DFT results

VTaC [P21/m], (101) surface by r2SCAN -> work function Φ 3.94 eV